Calculated properties

melt-quenched amorphous InGaZnO4 (quench rate 3 K/ps), Ga atom (with a share of the trapped electrons; neighbours O at 1.88, 1.93 and 1.96 Å; nearest metal Zn at 2.66 Å; 1.68 Å from the defect) at an O vacancy (charge 0; the missing O was bonded to 1 Ga and 2 Zn; nearest metals Zn at 1.5 Å, Ga at 1.7 Å, Zn at 1.9 Å, Zn at 3.2 Å and Zn at 3.5 Å) | HSE06 ΔSCF on r²SCAN geometries (remark: not checked against measurements; a learned potential made the glass) | Ga 2p binding energy relative to the average for gallium in the defect-free film: -0.71 eV
Si(100)-(2×1), with one H on each dimer atom, reaction Ru(chd)(CO)3 → Ru(chd)(CO)2* + CO (Ru(chd)(CO)3 = tricarbonyl(1,3-cyclohexadiene)ruthenium), 1.18 nm² cell, gas at 10 Pa | transition-state theory on ωB97M-V//r²SCAN+rVV10 (remark: not checked against measurements) | decadic logarithm of the rate constant for release of the gaseous product from the surface in s⁻¹ at 250 °C: 12.8
amorphous SiO2 with 4.1 OH per nm², MoCl5 adsorbed on a full inhibitor layer of butanoic acid (bound by nPrCOOH + OH* → C4H7O2* + H2O; 3.4 per nm²), 1.45 nm² cell | r²SCAN+rVV10 (remark: one patch of a glass that a learned potential made; the slab has a lower form) | minimum Mo(molecule)–O(inhibitor) distance: 2.24 angstrom | height of the precursor Mo atom above the topmost heavy atom of the undisturbed layer: -1.9 angstrom | net Bader charge of the adsorbed molecule: -0.07 e
ferroelectric orthorhombic (Pca2_1) Hf0.5Zr0.5O2(001) sandwiched between short-circuited Si-terminated CoSi2(001) electrodes, 10 cation planes thick, ordered alloy, fluorite-type CoSi2 strained to fit the film, abrupt single-domain model, polarization counted from cubic fluorite, at the interface that the polarization points away from | r²SCAN+rVV10 (remark: not checked against measurements; the electrode is strained by up to 5.1%) | interfacial O–Si contact density (O in the film, Si in the electrode): 7.6 per nm² | minimum distance between O in the film and Si in the electrode: 1.68 angstrom | average O(film)–Si(electrode) bond length: 1.68 angstrom | interfacial Zr–Si contact density (Zr in the film, Si in the electrode): 7.6 per nm² | minimum distance between Zr in the film and Si in the electrode: 3.15 angstrom | average Zr(film)–Si(electrode) bond length: 3.25 angstrom
monoclinic HfO2 [P21/c], Al on Hf's site next to Al on Hf's site, charge -2, atom: Al with 6 O at 1.87 to 2.21 Å, part of the defect | r²SCAN ΔSCF (remark: such values missed their lab check, which had only other elements) | Al 2p XPS chemical shift vs. Al on the Hf site (q = -1): -0.45 eV | Al 2p BE shift due to initial-state effects, relative to the Al-on-Hf defect at q = -1: -0.48 eV | Al 2p XPS shift due to final-state effects (referenced to aluminum substituting for hafnium in the -1 charge state): 0.03 eV
the reaction acac* + HI* → Hacac* + I* on Ru(0001), Hacac: acetylacetone (enol), acac: acetylacetonate | harmonic transition-state theory on RPBE//rev-vdW-DF2 (remark: a lower minimum lies just before the saddle) | log10 of the forward rate constant in site⁻¹ s⁻¹ at 200 °C and unit coverages: 10.6 | log10 of the forward rate constant in site⁻¹ s⁻¹ at 300 °C and unit coverages: 10.8 | log10 of the forward rate constant in site⁻¹ s⁻¹ at 400 °C and unit coverages: 10.9
bare Mo(110), reaction Ta(NtBu)(NMe2)3 → C10H26N4Ta* + H* (by C-H scission; Ta(NtBu)(NMe2)3 = (tert-butylimido)tris(dimethylamido)tantalum), 1.12 nm² cell | optB88-vdW//r²SCAN+rVV10 (remark: not checked against measurements) | reaction energy to the adsorbed products relative to the separated reactants (annealed surface): -4.21 eV
amorphous Ga2O3, Ga atom (neighbours O at 1.85, 1.88, 1.90 and 1.97 Å; nearest metal Ga at 2.71 Å; 1.87 Å from the defect) at an O vacancy (charge +1; the missing O was bonded to 3 Ga; nearest metals Ga at 1.8 Å, Ga at 1.9 Å, Ga at 2.6 Å, Ga at 3.1 Å and Ga at 3.5 Å) | LAK on r²SCAN geometries (remark: not checked against measurements; a learned potential made the glass; the isotropic part lacks core polarization; this form is never the stable one in HSE06) | isotropic component of the ⁶⁹Ga hyperfine coupling tensor: 324 MHz | ⁶⁹Ga principal hyperfine coupling (smallest in magnitude): 301 MHz | intermediate-magnitude principal value of the ⁶⁹Ga hyperfine tensor: 304 MHz | principal ⁶⁹Ga hyperfine coupling constant of largest magnitude: 367 MHz
pristine Co(0001), ordered monolayer of the amine C8H19N (R-NH2 → RNH2*, R = octyl), surface density 3.81 molecules per nm², 1 in each cell | rev-vdW-DF2 (remark: this kind of calculation missed its lab check; such changes were mostly too negative) | work-function modification Δϕ due to the coating: -2.59 eV
amorphous In-Ga-Zn oxide (In:Ga:Zn = 1:4:1), Ga atom (bonded to 5 O; 3.64 Å from the defect) at interstitial H (charge -1; as H on metal; nearest metals Zn at 1.6 Å, Ga at 1.8 Å, Ga at 2.7 Å, Ga at 3.4 Å and Ga at 3.4 Å) | r2SCAN (remark: not checked against measurements; a learned potential made the glass; usually not the lowest form at this charge; without the cell's charged background, about 0.2 eV higher per unit of positive charge; with the core hole its sign may differ) | initial-state Ga 1s core-level binding energy shift relative to the Ga average in the defect-free film: 0.14 eV | defect-induced initial-state shift in the Ga 1s binding energy of the same atom: -0.10 eV
La6Pd13Zn4 [Im-3m, No. 229], r²SCAN geometry | r²SCAN + Boltzmann transport with a constant mean free path (remark: not checked against measurements) | [ρ(B) − ρ(0)]/ρ(0) (orbital, B ⊥ J, mean of three axes, Bλ = 100 T nm): 2.2 % | [ρ(B) − ρ(0)]/ρ(0) (orbital, B ⊥ J, mean of three axes, Bλ = 1000 T nm): 56 % | relative resistivity change from orbital motion in a longitudinal magnetic field, averaged over three axes at Bℓ = 100 T nm: 2.3 % | relative resistivity change from orbital motion in a longitudinal magnetic field, averaged over three axes at Bℓ = 1000 T nm: 40 %
HfZrO4 [P-1], C on Zr's site, an ordered alloy | r²SCAN with HSE06 band edges (remark: a charge may not be stable; the host's gap may be too narrow) | (-1/-2) level relative to the valence band maximum: 4.49 eV | (-1/-2) level's depth below the conduction band minimum: 0.88 eV